Compound & Space group & System & Method & Result \\
\hline
VMo & Fd-3m & (331) surface & r²SCAN & work function φ 4.35 eV \\
MgHf$_2$Ta$_2$C$_2$ & R$\bar{3}$m & - & r²SCAN & mass density 11.43 g cm⁻³; E$_{hull}$ (compound itself excluded from the hull) 80 meV per atom; atomization energy per atom 7.08 eV per atom; total density of states (TDOS) at E$_F$ 0.38 per eV per atom \\